Computed values

AlGeF5 in P2_1 was studied in DFT-HSE06, where its calculated band gap equals 6.18 eV. Within GW (G0W0 from r2SCAN), alpha-LiAlH4 in P21/c is found to have a calculated band gap of 7.44 eV.